Calculated properties

DFT-r2SCAN gives NiVLaP2 [I-4m2] a mean Bader basin volume V_Bader of La of 21.8 Å3, a mean Bader basin volume V_Bader of V of 10.4 Å3, a mean Bader basin volume V_Bader of Ni of 12.8 Å3 and a mean Bader basin volume V_Bader of P of 21.0 Å3.
r2SCAN+U predicts that BaSr3Mo4O12 [P4/nmm] has a mean Bader basin volume V_Bader of Ba of 21.2 Å3, a mean Bader basin volume V_Bader of Sr of 16.4 Å3, a mean Bader basin volume V_Bader of Mo of 10.2 Å3 and a mean Bader basin volume V_Bader of O of 12.7 Å3.
r2SCAN+rVV10 predicts that Ba2LiAsO [P2_1/m] has a mean Bader basin volume V_Bader of Li of 3.6 Å3, a mean Bader basin volume V_Bader of Ba of 28.0 Å3, a mean Bader basin volume V_Bader of As of 45.1 Å3 and a mean Bader basin volume V_Bader of O of 18.7 Å3.
DFT-r2SCAN predicts that LiFrCO3 [P2_1/c] has a mean Bader basin volume V_Bader of Fr of 38.9 Å3, a mean Bader basin volume V_Bader of Li of 3.1 Å3, a mean Bader basin volume V_Bader of C of 3.3 Å3 and a mean Bader basin volume V_Bader of O of 17.1 Å3.
DFT-r2SCAN predicts that Ag6Zn7 [R-3m] has a mean Bader basin volume V_Bader of Ag of 18.0 Å3 and a mean Bader basin volume V_Bader of Zn of 13.2 Å3.
DFT-r2SCAN predicts that Sn3Ni2Ca3 [C2/m] has a mean Bader basin volume V_Bader of Ca of 14.9 Å3, a mean Bader basin volume V_Bader of Ni of 19.4 Å3 and a mean Bader basin volume V_Bader of Sn of 35.0 Å3.
DFT-r2SCAN predicts that LaMg3In2 [Immm] has a mean Bader basin volume V_Bader of La of 26.9 Å3, a mean Bader basin volume V_Bader of Mg of 10.3 Å3 and a mean Bader basin volume V_Bader of In of 49.5 Å3.
DFT-r2SCAN predicts that VAl10 [Fd-3m] has a mean Bader basin volume V_Bader of V of 15.2 Å3 and a mean Bader basin volume V_Bader of Al of 16.9 Å3.
r2SCAN+rVV10 gives ThNiCsSe3 [P-1] a mean Bader basin volume V_Bader of Cs of 37.5 Å3, a mean Bader basin volume V_Bader of Ni of 14.6 Å3, a mean Bader basin volume V_Bader of Th of 21.8 Å3 and a mean Bader basin volume V_Bader of Se of 35.6 Å3.
r2SCAN+U predicts that 12R-FeLiRb2F6 has a mean Bader basin volume V_Bader of Rb of 22.9 Å3, a mean Bader basin volume V_Bader of Li of 3.1 Å3, a mean Bader basin volume V_Bader of Fe of 7.1 Å3 and a mean Bader basin volume V_Bader of F of 14.4 Å3.
DFT-r2SCAN predicts that Ba2AlNbO6 [R-3m] has a mean Bader basin volume V_Bader of Ba of 21.7 Å3, a mean Bader basin volume V_Bader of Al of 3.3 Å3, a mean Bader basin volume V_Bader of Nb of 8.8 Å3 and a mean Bader basin volume V_Bader of O of 13.2 Å3.
DFT-r2SCAN predicts that IrLi3Na2O6 [C2/m] has a mean Bader basin volume V_Bader of Na of 7.2 Å3, a mean Bader basin volume V_Bader of Li of 3.2 Å3, a mean Bader basin volume V_Bader of Ir of 10.2 Å3 and a mean Bader basin volume V_Bader of O of 14.7 Å3.
DFT-r2SCAN gives Ag2SbAsS4 [Imma] a mean Bader basin volume V_Bader of Ag of 18.4 Å3, a mean Bader basin volume V_Bader of Sb of 19.4 Å3, a mean Bader basin volume V_Bader of As of 16.4 Å3 and a mean Bader basin volume V_Bader of S of 22.1 Å3.
r2SCAN+U gives MoInCa2O6 [C2/m] a mean Bader basin volume V_Bader of Ca of 12.1 Å3, a mean Bader basin volume V_Bader of In of 11.2 Å3, a mean Bader basin volume V_Bader of Mo of 9.2 Å3 and a mean Bader basin volume V_Bader of O of 13.5 Å3.
r2SCAN+rVV10 predicts that SnBSe3 [P1] has a mean Bader basin volume V_Bader of Sn of 28.4 Å3, a mean Bader basin volume V_Bader of B of 6.8 Å3 and a mean Bader basin volume V_Bader of Se of 29.4 Å3.
DFT-r2SCAN gives AlNb6Ti8 [R-3] a mean Bader basin volume V_Bader of Ti of 13.9 Å3, a mean Bader basin volume V_Bader of Nb of 22.0 Å3 and a mean Bader basin volume V_Bader of Al of 18.9 Å3.
DFT-r2SCAN predicts that ordered Rh2ZnSn0.5Si0.5 [P4/mmm] has a mean Bader basin volume V_Bader of Rh of 16.2 Å3, a mean Bader basin volume V_Bader of Zn of 10.3 Å3, a mean Bader basin volume V_Bader of Sn of 15.1 Å3 and a mean Bader basin volume V_Bader of Si of 10.6 Å3.
DFT-r2SCAN gives Ga2Ag4Y [Cmmm] a mean Bader basin volume V_Bader of Y of 17.2 Å3, a mean Bader basin volume V_Bader of Ag of 19.3 Å3 and a mean Bader basin volume V_Bader of Ga of 19.0 Å3.
r2SCAN+rVV10 gives MgCs2Po2 [Ibam] a mean Bader basin volume V_Bader of Cs of 43.8 Å3, a mean Bader basin volume V_Bader of Mg of 8.0 Å3 and a mean Bader basin volume V_Bader of Po of 67.4 Å3.
r2SCAN+rVV10 gives C17H11CoN3O4 [Pc] a mean Bader basin volume V_Bader of Co of 9.6 Å3, a mean Bader basin volume V_Bader of C of 10.2 Å3, a mean Bader basin volume V_Bader of O of 15.6 Å3, a mean Bader basin volume V_Bader of N of 13.2 Å3 and a mean Bader basin volume V_Bader of H of 5.8 Å3.
r2SCAN+U gives TaCr2MnO8 [Cmmm] a mean Bader basin volume V_Bader of Mn of 6.8 Å3, a mean Bader basin volume V_Bader of Cr of 7.2 Å3, a mean Bader basin volume V_Bader of Ta of 8.8 Å3 and a mean Bader basin volume V_Bader of O of 11.5 Å3.
DFT-r2SCAN gives V2GaN [R3m] a mean Bader basin volume V_Bader of V of 9.8 Å3, a mean Bader basin volume V_Bader of Ga of 16.9 Å3 and a mean Bader basin volume V_Bader of N of 9.4 Å3.
DFT-r2SCAN predicts that Sn3Pd2Ba3 [Cmcm] has a mean Bader basin volume V_Bader of Ba of 30.1 Å3, a mean Bader basin volume V_Bader of Pd of 27.1 Å3 and a mean Bader basin volume V_Bader of Sn of 35.2 Å3.
DFT-r2SCAN predicts that Mn2HfSe4 [P4122] has a mean Bader basin volume V_Bader of Mn of 14.0 Å3, a mean Bader basin volume V_Bader of Hf of 13.3 Å3 and a mean Bader basin volume V_Bader of Se of 31.7 Å3.